First-principles data

Calculations on Al substituting for Si in Mg2SnSiN4 (I-4) (under -1.5% of biaxial strain in the (001) plane, 1 in 4) with HSE06 (remark: doubtful: it includes the strain energy of another functional's geometry) yield a substitution energy of 2.77 eV.
With r2SCAN, we obtain for a neutral Al-on-Ni antisite in Ru2CoNi2Al5 (P4/mmm) (40-atom cell) (remark: doubtful) a net spin moment of the cell of 2.337 μB.
With PBEsol, we obtain for the CuBiO<sub>3</sub>(100) surface (Pnma) (13.2 Å thin film) a work function of 5.20 eV.
With r2SCAN, we obtain for the (100) surface of MoFePtNi (I-4m2) (5.4 Å film) a surface energy of 2.61 J/m².
With LDA, we obtain for Ti<sub>2</sub>Ni<sub>3</sub>Cu<sub>3</sub> (R32) a density of states within about 0.4 eV of the Fermi level of 0.470 states/eV per atom.
Calculations on a neutral palladium vacancy defect (8-fold site) in Ti<sub>3</sub>Pd<sub>4</sub> (R-3) (supercell of 28 atoms, under titanium-rich conditions) with HSE06 (remark: doubtful: it includes the strain energy of another functional's geometry) yield a formation energy of 0.65 eV.
With r2SCAN, we obtain for a neutral tellurium vacancy defect (site 2 of 4) in CsTe<sub>4</sub> (P2<sub>1</sub>/c) (supercell size: 40 atoms) a theoretical widest gap near the Fermi level of 0.797 eV and a theoretical gap between filled and empty levels of 0.797 eV.
Calculations on the (100) surface of MgAg2GeSe4 (I-4) (14.8 Å film) with HISS yield an ionization potential of 6.95 eV.
Calculations on Sr<sub>4</sub>Zn<sub>3</sub>Ga (Pmm2) with r2SCAN yield a lattice constant a of 4.571 Å, a lattice constant b of 4.882 Å and a lattice constant c of 11.19 Å.
Calculations on Ti substituting for Hf in Hf4Mn (I4/m) (1 in 20) with r²SCAN+SOC yield a density of states within about 0.4 eV of the Fermi level of 0.890 states/eV per atom.
With r2SCAN, we obtain for the Mg<sub>3</sub>BN<sub>3</sub>(110) surface (P4/mmm) (10.9 Å thin film) an electron affinity of 2.92 eV.
With PET-OMAD-S (machine-learned potential), we obtain for the La<sub>4</sub>Pd<sub>2</sub>Sn<sub>5</sub>(110) surface (C2/m) (12.9 Å thin film) a surface energy of 0.99 J/m².
With HSE06, we obtain for a neutral N interstitial in Ti8Al4C3N (P2/m) (32-atom cell, from the pure elements) (remark: doubtful: it includes the strain energy of another functional's geometry) a formation energy of -1.13 eV.
With vdW-DF-cx, we obtain for HfTa<sub>4</sub>C<sub>2</sub>N<sub>2</sub> (C2/m) (remark: doubtful: it includes the strain energy of another functional's geometry) an energy of mixing from HfTa4N4 and HfTa4C4 in the I4/m structure of 0.543 meV/atom.
Calculations on a palladium-for-zinc substitution in LiNbO3-type ZnSnO<sub>3</sub> (on 1 of 8 sublattice sites) with r²SCAN+D3(BJ)-ATM yield a net spin moment of the cell of 2 μB and a largest spin moment on one atom of 1.322 μB.
Calculations on a neutral titanium-on-tantalum antisite defect (3-fold site) in Ti<sub>3</sub>Ta<sub>3</sub>C<sub>4</sub>Si<sub>2</sub> (P-3m1) (supercell size: 48 atoms) with r²SCAN+rVV10 yield a density of states within about 0.4 eV of the Fermi level of 0.315 states/eV per atom.